First-principles data

scheelite SrWO4 [I41/a] by r²SCAN → E$_{form}$ -2.9 eV atom⁻¹; vs experiment: formation enthalpy = -1639.7 kJ/mol (tetragonal, 298 K)
ordered GeS$_{1.5}$Se$_{0.5}$ [P3m1, no. 156] by LDA → E$_{form}$ -0.4 eV atom⁻¹
YHo$_{3}$N$_{4}$ [Pm$\bar{3}$m, no. 221] by GGA-PBEsol → E$_{form}$ -1.8 eV atom⁻¹
LaAl6 [P4/nbm] by GGA-PBE (remark: doubtful: it includes the strain energy of another functional's geometry) → E$_{form}$ -0.2 eV atom⁻¹
GeSn2N4 [Pm] by GGA-PBE → E$_{form}$ 0.3 eV atom⁻¹
TaMo [Cmmm, no. 65] by r²SCAN → E$_{form}$ -0.1 eV atom⁻¹
InGa$_{2}$AlSe$_{4}$ [P3m1, no. 156] by r²SCAN (remark: doubtful: it includes the strain energy of another functional's geometry) → E$_{form}$ -0.7 eV atom⁻¹
Ta4NbN5 [P-6m2] by GGA-PBEsol → E$_{form}$ -1.4 eV atom⁻¹
WMoSe$_{2}$Te$_{2}$ [P$\bar{6}$m2, no. 187] by LDA (remark: doubtful: it includes the strain energy of another functional's geometry) → E$_{form}$ -0.3 eV atom⁻¹
YInN2 [P4/nmm] by GGA-PBEsol (remark: doubtful: it includes the strain energy of another functional's geometry) → E$_{form}$ -0.9 eV atom⁻¹
CdZnAsCl [R3m, no. 160] by AM05 (remark: doubtful: it includes the strain energy of another functional's geometry) → E$_{form}$ -0.4 eV atom⁻¹
La2MnAlO6 [P4/mmm] by LDA → E$_{form}$ -3.3 eV atom⁻¹
Cd$_{3}$In$_{2}$SnO$_{8}$ [Cm, no. 8] by GGA-PBEsol → E$_{form}$ -1.4 eV atom⁻¹
Mn$_{2}$CuSi$_{2}$ [Pmma, no. 51] by GGA-PBE → E$_{form}$ -0.2 eV atom⁻¹
ordered GaSe$_{0.5}$S$_{0.5}$ [R3m, no. 160] by PBE+D3(BJ) → E$_{form}$ -0.6 eV atom⁻¹
PbHgSeTe [R3m] by PBEsol+D3(BJ) (remark: doubtful: it includes the strain energy of another functional's geometry) → E$_{form}$ -0.1 eV atom⁻¹
ZrGeSiO$_{6}$ [P2, no. 3] by GGA-PBE → E$_{form}$ -2.5 eV atom⁻¹
Zr$_{3}$Mo$_{2}$Si$_{3}$ [P6$_{3}$/mcm, no. 193] by MACE-MPA-0 (machine-learned potential) → E$_{form}$ -0.7 eV atom⁻¹
AlBAs2 [P3m1] by r²SCAN (remark: doubtful: it includes the strain energy of another functional's geometry) → E$_{form}$ 0.2 eV atom⁻¹
MoVS$_{2}$Te$_{2}$ [P$\bar{6}$m2, no. 187] by LDA (remark: doubtful: it includes the strain energy of another functional's geometry) → E$_{form}$ -0.7 eV atom⁻¹
CuGeAl$_{2}$Se$_{5}$ [P3m1, no. 156] by rev-vdW-DF2 → E$_{form}$ -0.5 eV atom⁻¹
ReSeTe, two-dimensional structure by GGA-PBE → E$_{form}$ 0.1 eV atom⁻¹
triclinic cupric tungstate by TPSS (remark: doubtful: it includes the strain energy of another functional's geometry) → E$_{form}$ -1.5 eV atom⁻¹; vs experiment: formation enthalpy = -1105 kJ/mol (298 K)
CoNiCu$_{2}$ [P3m1, no. 156] by GGA-PBE (remark: doubtful: it includes the strain energy of another functional's geometry) → E$_{form}$ 0.0 eV atom⁻¹
ScAl$_{3}$O$_{6}$ [R32, no. 155], R32 chemical order, 38% hetero-pairs by GGA-PBE (remark: doubtful: it includes the strain energy of another functional's geometry) → E$_{form}$ -3.1 eV atom⁻¹
YC6 [Pm-3m] by rSCAN → E$_{form}$ 2.1 eV atom⁻¹
Ba$_{2}$LaCu$_{2}$TaO$_{8}$ [P4/mmm, no. 123] by GGA-PBE (remark: doubtful: it includes the strain energy of another functional's geometry) → E$_{form}$ -2.4 eV atom⁻¹
Zn$_{3}$SeTe$_{2}$ [P3m1, no. 156] by r2SCAN+rVV10 (remark: doubtful: it includes the strain energy of another functional's geometry) → E$_{form}$ -0.6 eV atom⁻¹
silicon(IV) oxide [Imma, no. 74] by LDA (remark: doubtful: it includes the strain energy of another functional's geometry) → E$_{form}$ -3.0 eV atom⁻¹; vs experiment: SiO2 (low quartz (α-quartz), P3121): formation enthalpy = -910.9 kJ/mol (298 K)
CuAu-ordered In$_{0.5}$Ga$_{0.5}$P [P$\bar{4}$m2, no. 115] by GGA-PBEsol → E$_{form}$ -0.3 eV atom⁻¹
Pb$_{2}$Si$_{3}$C$_{4}$Ge [P3m1, no. 156] by SevenNet-l3i5 (machine-learned potential) (remark: doubtful: it includes the strain energy of another functional's geometry) → E$_{form}$ 0.4 eV atom⁻¹
zinc blende gallium monoarsenide by PBE+D3(BJ) → E$_{form}$ -0.3 eV atom⁻¹; vs experiment: formation enthalpy = -71 kJ/mol (298 K)